Simulation summary

| compound | space group | system | method | remark | highest Γ-point phonon frequency [cm⁻¹] |
|---|---|---|---|---|---|
| Cd$_3$SSe$_2$ | P3m1 | - | DFT (PBEsol) | without LO-TO splitting | 286 |
| Ca2SF2 | P-3m1 | +4.5% shear strain between [0001] and [1-100] | vdW-DF2 | without LO-TO splitting | 322 |
| TiZrBr$_8$ | P2 | on the lattice of HfZrBr8 | HSE06+D3 | without LO-TO splitting | 344 |
| tungsten | P6/mmm | - | DFT (PBEsol) | without LO-TO splitting | 178 |